{"formula": "La2Si2O7", "sg": "P21/m", "xc": "PBE0@PBE", "computed widest gap near the Fermi level [eV]": 8.393, "computed gap between filled and empty levels [eV]": 8.393}
{"formula": "Rb2GeSe3", "sg": "C2/m", "xc": "optB88-vdW", "computed widest gap near the Fermi level [eV]": 1.444, "computed gap between filled and empty levels [eV]": 1.444}
{"formula": "TiSiC2", "sg": "R3m", "xc": "DFT-PBE", "computed widest gap near the Fermi level [eV]": 1.319, "computed gap between filled and empty levels [eV]": 1.319}
{"formula": "matlockite-type BaFCl", "case": "O_F, 25% O", "xc": "HSE06@PBE", "computed widest gap near the Fermi level [eV]": 3.700, "computed gap between filled and empty levels [eV]": 2.725, "net spin moment of the cell [μB]": 1, "largest spin moment on one atom [μB]": 0.468}
{"formula": "Sc3AlInN5", "sg": "Cm", "case": "neutral Sc vacancy (site 3 of 3), 30-atom cell", "xc": "HSEsol", "remark": "doubtful: the moment doesn't fit the electron count, so bands are partly filled on this k-mesh", "computed widest gap near the Fermi level [eV]": 2.058, "computed gap between filled and empty levels [eV]": 0.000, "net spin moment of the cell [μB]": 2.494, "largest spin moment on one atom [μB]": 0.381}
{"formula": "YScInN3", "sg": "P3m1", "case": "neutral Sc_In, 24-atom cell", "xc": "DFT-PBE", "computed widest gap near the Fermi level [eV]": 0.899, "computed gap between filled and empty levels [eV]": 0.899}
{"formula": "Ta3VO10", "sg": "Amm2", "case": "neutral Vac_O (site 5 of 6), 28-atom cell", "xc": "WC", "computed widest gap near the Fermi level [eV]": 1.987, "computed gap between filled and empty levels [eV]": 0.000}
{"formula": "NaLiTa2O6", "sg": "R3", "case": "Hf_Ta (site 2 of 2), 1 in 8", "xc": "DFT-PBEsol", "computed widest gap near the Fermi level [eV]": 3.178, "computed gap between filled and empty levels [eV]": 0.000}
{"formula": "ZrO2", "sg": "Pca21", "case": "Nb substituting for Zr, 1 in 8", "xc": "DFT-PBEsol", "computed widest gap near the Fermi level [eV]": 3.144, "computed gap between filled and empty levels [eV]": 0.000, "observed": "ZrO2 (phase not stated): band gap 5.8 eV (gate oxide)"}
{"formula": "CuAu-ordered Ga0.5Al0.5As", "sg": "P-4m2", "case": "neutral V_As, 64-atom cell", "xc": "DFT (LDA)", "computed widest gap near the Fermi level [eV]": 0.635, "computed gap between filled and empty levels [eV]": 0.000}
{"formula": "cubic BaZrO3", "case": "Hf_Zr, 1 in 8", "xc": "HSE06@PBE", "computed widest gap near the Fermi level [eV]": 5.012, "computed gap between filled and empty levels [eV]": 5.012, "observed": "undoped BaZrO3 (cubic perovskite, Pm-3m): band gap 5.33 eV"}
{"formula": "InGaAl2Se6", "sg": "P1", "xc": "DFT-PBE", "computed widest gap near the Fermi level [eV]": 1.371, "computed gap between filled and empty levels [eV]": 1.371}